Simulation summary

1. MoTaN$_2$ (#174): MS0 volume 11 Å³/atom
2. La5NaS8 (I-4): r2SCAN meta-GGA ε(0) 20
3. Au$_3$Rb$_2$KCs$_3$Cl$_3$ (#8): r2SCAN meta-GGA softest optical mode frequency at q = 0 (negative if unstable) 29.15 1/cm, mean high-frequency relative permittivity 2.974, n$_∞$ (orientational average) 1.724
4. ordered PdSi$_{0.25}$Ge$_{0.75}$ (#25): r2SCAN meta-GGA (remark: doubtful) electronic DOS in a window of about ±0.2 eV centered on the Fermi energy 0.635 states/eV per atom